In-Ga-Zn oxide (amorphous, 5:1:6 metal atomic ratio), In atom (bonded to 5 O; 3.89 Å from the defect) at interstitial H (charge -1; as a hydroxyl; nearest metals Zn at 2.6 Å, In at 2.7 Å, Ga at 2.8 Å, Zn at 2.8 Å and In at 2.8 Å)
functional: r2SCAN
remark: such values missed their lab check, which had only other elements; a learned potential made the glass; it may ionize in a larger cell; metals trap two of the electrons, and in HSE06 such forms are almost never as stable as charge +1
quadrupole coupling C_Q of ¹¹⁵In: 177 MHz
field-gradient asymmetry η: 0.75

In-Ga-Zn oxide (amorphous, 2:3:1 metal atomic ratio), In atom (bonded to 6 O at 2.04 to 2.44 Å), defect-free, quenched sample 8
functional: r2SCAN
remark: such values missed their lab check, which had only other elements; a learned potential made the glass
quadrupole coupling C_Q of ¹¹⁵In: -130 MHz
field-gradient asymmetry η: 0.53

non-crystalline In-Ga oxide of metal composition In:Ga = 1:1, In atom (neighbours O at 2.08, 2.10, 2.12, 2.16 and 2.17 Å; nearest metal Ga at 3.26 Å; 1.92 Å from the defect) at an O vacancy (charge +2; the missing O was bonded to 1 In and 2 Ga; nearest metals Ga at 1.8 Å, In at 1.9 Å, Ga at 2.9 Å, Ga at 3.2 Å and In at 3.7 Å)
functional: r2SCAN
remark: such values missed their lab check, which had only other elements; a learned potential made the glass
quadrupole coupling C_Q of ¹¹⁵In: 322 MHz
field-gradient asymmetry η: 0.34

non-crystalline In-Zn oxide of metal composition In:Zn = 1:5, In atom (with a share of the trapped electrons; neighbours O at 2.16, 2.18, 2.18 and 2.29 Å; nearest metal Zn at 2.65 Å; 2.1 Å from the defect) at an O vacancy holding one H (charge -1; as H on metal; the missing O was bonded to 1 In and 3 Zn; nearest metals Zn at 1.6 Å, Zn at 1.9 Å, In at 2.1 Å, Zn at 2.5 Å and Zn at 3.1 Å)
functional: HSE06 on r2SCAN geometries
remark: such values missed their lab check, which had only other elements; a learned potential made the glass; it may ionize in a larger cell; metals trap two of the electrons, and in HSE06 such forms are almost never as stable as charge +1
quadrupole coupling C_Q of ¹¹⁵In: -214 MHz
field-gradient asymmetry η: 0.29

amorphous InGaZnO4 (cooled at 3 K/ps), In atom (bonded to 5 O; 2.86 Å from the defect) at an O vacancy (charge +2; the missing O was bonded to 2 In and 1 Ga; nearest metals Ga at 2.3 Å, In at 2.5 Å, Zn at 2.6 Å, In at 2.9 Å and Zn at 3.2 Å)
functional: HSE06 on r2SCAN geometries
remark: such values missed their lab check, which had only other elements; a learned potential made the glass; includes a lasting rearrangement of the glass; the sign means little, as η is near 1
quadrupole coupling C_Q of ¹¹⁵In: -111 MHz

amorphous In-Zn oxide (In:Zn = 5:1), In atom (bonded to 5 O; 2.51 Å from the defect) at interstitial H (charge -1; as a hydroxyl; nearest metals In at 2.5 Å, In at 2.6 Å, In at 2.6 Å, In at 2.8 Å and In at 2.9 Å)
functional: LAK on r2SCAN geometries
remark: such values missed their lab check, which had only other elements; a learned potential made the glass; it may ionize in a larger cell; metals trap two of the electrons, and in HSE06 such forms are almost never as stable as charge +1
quadrupole coupling C_Q of ¹¹⁵In: -254 MHz

non-crystalline In-Zn oxide of metal composition In:Zn = 2:1, In atom (bonded to 5 O and 1 H; to 6 O without the defect; 2.13 Å from the defect) at an O vacancy holding one H (charge +1; as H on metal; the missing O was bonded to 3 In and 1 Zn; nearest metals In at 1.9 Å, In at 2.3 Å, In at 2.3 Å, Zn at 2.7 Å and In at 3.3 Å)
functional: HSE06 on r2SCAN geometries
remark: such values missed their lab check, which had only other elements; a learned potential made the glass
quadrupole coupling C_Q of ¹¹⁵In: -251 MHz

In-Ga-Zn oxide (amorphous, 3:1:2 metal atomic ratio), In atom (with a share of the trapped electrons; neighbours O at 2.16, 2.30, 2.44, 2.47 and 2.56 Å; nearest metal Zn at 2.69 Å; 1.86 Å from the defect) at an O vacancy holding one H (charge -1; as H on metal; the missing O was bonded to 1 In and 2 Zn; nearest metals Zn at 1.8 Å, In at 1.9 Å, Zn at 1.9 Å, In at 3.1 Å and Ga at 3.5 Å)
functional: LAK on r2SCAN geometries
remark: such values missed their lab check, which had only other elements; a learned potential made the glass; it may ionize in a larger cell; metals trap two of the electrons, and in HSE06 such forms are almost never as stable as charge +1
quadrupole coupling C_Q of ¹¹⁵In: -431 MHz
field-gradient asymmetry η: 0.21

non-crystalline In-Ga oxide of metal composition In:Ga = 1:2, In atom (bonded to 6 O; to 5 O without the defect; 3.38 Å from the defect) at an O vacancy with one H 3.6 Å away (charge -1; as H on metal; the missing O was bonded to 1 In and 2 Ga; the metals nearest to the vacant site are In at 1.5 Å, Ga at 1.7 Å, In at 2.5 Å, Ga at 3.0 Å and Ga at 3.3 Å)
functional: LAK on r2SCAN geometries
remark: such values missed their lab check, which had only other elements; a learned potential made the glass; metals trap two of the electrons, and in HSE06 such forms are almost never as stable as charge +1
quadrupole coupling C_Q of ¹¹⁵In: 151 MHz

amorphous-phase In2O3, In atom (bonded to 6 O; 3.41 Å from the defect) at interstitial H (charge -1; as H on metal; nearest metals In at 1.9 Å, In at 2.1 Å, In at 2.9 Å, In at 3.3 Å and In at 3.4 Å)
functional: LAK on r2SCAN geometries
remark: such values missed their lab check, which had only other elements; a learned potential made the glass; usually not the lowest form at this charge; the sign means little, as η is near 1
quadrupole coupling C_Q of ¹¹⁵In: -124 MHz

non-crystalline In-Zn oxide of metal composition In:Zn = 1:1, In atom (bonded to 6 O at 2.12 to 2.27 Å), defect-free, quenched sample 6
functional: r2SCAN
remark: such values missed their lab check, which had only other elements; a learned potential made the glass
quadrupole coupling C_Q of ¹¹⁵In: 97 MHz
field-gradient asymmetry η: 0.79

In-Ga-Zn oxide (amorphous, 3:2:1 metal atomic ratio), In atom (bonded to 4 O; 3.36 Å from the defect) at an O vacancy (charge 0; the missing O was bonded to 2 In, 1 Ga and 1 Zn; nearest metals In at 1.7 Å, Ga at 1.8 Å, Zn at 2.2 Å, In at 2.4 Å and In at 3.4 Å)
functional: r2SCAN
remark: such values missed their lab check, which had only other elements; a learned potential made the glass; the sign means little, as η is near 1
quadrupole coupling C_Q of ¹¹⁵In: -238 MHz
field-gradient asymmetry η: 0.94

non-crystalline In-Ga oxide of metal composition In:Ga = 3:1, In atom (with a share of the trapped electrons; neighbours O at 2.19, 2.24, 2.27, 2.58 and 2.64 Å; nearest metal In at 3.08 Å; 1.48 Å from the defect) at an O vacancy (charge 0; the missing O was bonded to 3 In and 1 Ga; nearest metals In at 1.5 Å, In at 2.4 Å, Ga at 2.5 Å, In at 2.6 Å and In at 2.8 Å)
functional: HSE06 on r2SCAN geometries
remark: such values missed their lab check, which had only other elements; a learned potential made the glass; it may ionize in a larger cell; includes a lasting rearrangement of the glass
quadrupole coupling C_Q of ¹¹⁵In: 246 MHz
field-gradient asymmetry η: 0.53

In-Ga-Zn oxide (amorphous, 1:2:1 metal atomic ratio), In atom (bonded to 5 O at 2.05 to 2.28 Å), defect-free, quenched sample 5
functional: r2SCAN
remark: such values missed their lab check, which had only other elements; a learned potential made the glass
quadrupole coupling C_Q of ¹¹⁵In: 94 MHz
field-gradient asymmetry η: 0.73

In-Ga-Zn oxide (amorphous, 5:1:3 metal atomic ratio), In atom (bonded to 5 O at 2.09 to 2.21 Å), defect-free, quenched sample 5
functional: HSE06 on r2SCAN geometries
remark: such values missed their lab check, which had only other elements; a learned potential made the glass
quadrupole coupling C_Q of ¹¹⁵In: 246 MHz

In-Ga-Zn oxide (amorphous, 2:1:1 metal atomic ratio), In atom (bonded to 6 O; 3.96 Å from the defect) at interstitial H (charge +1; as a hydroxyl; nearest metals Zn at 2.5 Å, In at 2.6 Å, Zn at 2.7 Å, Ga at 2.9 Å and Zn at 2.9 Å)
functional: HSE06 on r2SCAN geometries
remark: such values missed their lab check, which had only other elements; a learned potential made the glass; includes a lasting rearrangement of the glass
quadrupole coupling C_Q of ¹¹⁵In: 39 MHz

non-crystalline In-Zn oxide of metal composition In:Zn = 1:2, In atom (bonded to 6 O; 3.70 Å from the defect) at interstitial H (charge +1; as a hydroxyl; nearest metals In at 2.5 Å, In at 2.5 Å, In at 2.6 Å, In at 2.7 Å and In at 3.5 Å)
functional: LAK on r2SCAN geometries
remark: such values missed their lab check, which had only other elements; a learned potential made the glass; includes a lasting rearrangement of the glass
quadrupole coupling C_Q of ¹¹⁵In: 174 MHz

In-Ga-Zn oxide (amorphous, 10:1:1 metal atomic ratio), In atom (bonded to 6 O; 3.97 Å from the defect) at an O vacancy holding one H (charge +1; as H on metal; the missing O was bonded to 2 In and 1 Ga; nearest metals In at 1.8 Å, In at 2.2 Å, Ga at 2.8 Å, In at 3.2 Å and In at 3.6 Å)
functional: r2SCAN
remark: such values missed their lab check, which had only other elements; a learned potential made the glass
quadrupole coupling C_Q of ¹¹⁵In: -191 MHz
field-gradient asymmetry η: 0.80

amorphous In-Ga-Zn oxide (In:Ga:Zn = 1:3:2), In atom (bonded to 6 O; to 5 O without the defect; 2.49 Å from the defect) at interstitial H (charge +1; as a hydroxyl; nearest metals Ga at 2.4 Å, In at 2.5 Å, In at 2.5 Å, Zn at 2.7 Å and Ga at 2.9 Å)
functional: LAK on r2SCAN geometries
remark: such values missed their lab check, which had only other elements; a learned potential made the glass
quadrupole coupling C_Q of ¹¹⁵In: -192 MHz

amorphous In-Ga-Zn oxide (In:Ga:Zn = 3:1:1), In atom (bonded to 5 O; 3.04 Å from the defect) at an O vacancy holding two H (charge 0; as two H on metals; the missing O was bonded to 3 In and 1 Zn; nearest metals In at 2.1 Å, In at 2.1 Å, Zn at 2.3 Å, In at 2.5 Å and Zn at 2.9 Å)
functional: r2SCAN
remark: such values missed their lab check, which had only other elements; a learned potential made the glass
quadrupole coupling C_Q of ¹¹⁵In: -157 MHz
field-gradient asymmetry η: 0.47

In-Ga-Zn oxide (amorphous, 2:1:3 metal atomic ratio), In atom (bonded to 6 O; 3.94 Å from the defect) at interstitial H (charge -1; as H on metal; nearest metals Zn at 1.7 Å, Zn at 1.8 Å, Zn at 1.9 Å, Ga at 3.5 Å and In at 3.5 Å)
functional: HSE06 on r2SCAN geometries
remark: such values missed their lab check, which had only other elements; a learned potential made the glass; usually not the lowest form at this charge; includes a lasting rearrangement of the glass
quadrupole coupling C_Q of ¹¹⁵In: 184 MHz

amorphous In-Ga oxide (In:Ga = 2:1), In atom (bonded to 6 O; 3.96 Å from the defect) at an O vacancy holding one H (charge +1; as H on metal; the missing O was bonded to 2 In and 2 Ga; nearest metals In at 1.9 Å, Ga at 2.0 Å, In at 2.1 Å, Ga at 2.9 Å and Ga at 3.6 Å)
functional: LAK on r2SCAN geometries
remark: such values missed their lab check, which had only other elements; a learned potential made the glass; includes a lasting rearrangement of the glass
quadrupole coupling C_Q of ¹¹⁵In: 140 MHz

In-Ga-Zn oxide (amorphous, 1:3:6 metal atomic ratio), In atom (bonded to 5 O; 3.44 Å from the defect) at an O vacancy holding two H (charge +2; as one H on metal and a hydroxyl; the missing O was bonded to 1 Ga and 3 Zn; nearest metals Ga at 1.6 Å, Zn at 2.1 Å, Zn at 2.1 Å, Zn at 2.6 Å and In at 3.4 Å)
functional: r2SCAN
remark: such values missed their lab check, which had only other elements; a learned potential made the glass
quadrupole coupling C_Q of ¹¹⁵In: 148 MHz
field-gradient asymmetry η: 0.89

amorphous In-Ga-Zn oxide (In:Ga:Zn = 4:1:1), In atom (bonded to 5 O; 3.56 Å from the defect) at an O vacancy (charge +2; the missing O was bonded to 4 In; nearest metals In at 2.2 Å, In at 2.4 Å, In at 2.5 Å, In at 2.7 Å and In at 3.6 Å)
functional: r2SCAN
remark: such values missed their lab check, which had only other elements; a learned potential made the glass
quadrupole coupling C_Q of ¹¹⁵In: 145 MHz
field-gradient asymmetry η: 0.33